AgInSe$_2$ (R$\bar{3}$m) / PBEsol / a 3.941 angstrom / length of lattice vector c 19.33 angstrom [measured: a = 3.947, c = 19.884 Å (α-NaFeO2 type, 300 K, high-pressure phase, metastable at 1 bar)]
Cs$_2$TeI$_4$ (I4/mmm) / PBEsol (remark: without LO-TO splitting) / ω$_{max}$(Γ) 134 cm-1
BaPt$_2$Zn$_4$(100) (P4$_2$/mnm), 11.8 Å slab / r2SCAN+D3(BJ) / workfunction 3.84 eV
VSnGe (P3$_2$12) / PBEsol+DMFT / largest persistent d-electron local moment in the paramagnet 0.552 Bohr magnetons / maximum short-time (τ = 0) d-shell moment 2.060 Bohr magnetons / effective mass enhancement 1.512